crystal, symmetry, system, method, result
AcRhF₆ (actinium rhodium fluoride), #148, temperature: 300, Boltzmann equation in r2SCAN, "average κ_L at 300 K (BTE, r2SCAN) 3.30 W/m·K"
CoSn-type NiIn, -, -, r2SCAN+rVV10, net magnetization 0.00 μB/atom
NaTaS₃ (sodium tantalum sulfide), #62, -, r2SCAN, net magnetization 0.00 μB/atom
Cs₂Ni(NO₃)₄, #2, -, "r2SCAN+U, at 0 K, by one route", P_s 0.0 μC/cm²
Na2Zn3As2Te, P63mc, -, PBE, average volume per atom 23.9 Å^3/atom
SrSnF₄ (strontium tin fluoride), #129, -, HSE06, calculated bandgap energy 4.52 eV
Li₂CaTi₂N₄ (lithium calcium titanium nitride), #142, -, r2SCAN, density 2.93 g/cm^3; cohesive energy 5.09 eV per atom
Ti₃Co₃B₂P, #189, -, "phonons alone in r2SCAN, at 300 K", r2SCAN electron mean free path at 300 K 7.2 nm
LiCaLaN₂ (lithium calcium lanthanum nitride), #156, -, HSE06, Heyd–Scuseria–Ernzerhof (HSE06) energy gap E_g 2.60 eV
KTi2Ni3Bi3, Imm2, temperature: 300, Boltzmann equation in PET-OMat (on a structure that the potential relaxed and DFT didn't), "direction-averaged lattice thermal conductivity at 300 K from the phonon BTE with a machine-learning interatomic potential 1.40 W/m·K; BTE-calculated κ_latt in the direction of easiest heat flow at 300 K (ML interatomic potential) 1.80 W/m·K; MLIP-BTE phonon thermal conductivity at 300 K, minimised over all directions 1.00 W/m·K; κ_ph anisotropy ratio (max/min, 300 K, MLFF + BTE) 1.88; MLIP-BTE average κ_lat at 300 K with no isotope scattering 1.40 W/m·K; mean ratio of phonon linewidth to phonon frequency at 300 K from the Boltzmann equation with MLIP force constants 2.7 %"
Ca-Pt-In compound CaPtIn₂, #63, -, "r2SCAN, for the best-conducting or the mean polarisation", lowest plasmon energy (best-conducting or mean polarization) 11.98 eV
La₃Ni₂Ge₂As, #166, -, r2SCAN, density 6.72 g/cm^3; cohesive energy 4.96 eV per atom; total density of states (TDOS) at E_F 0.784 per eV per atom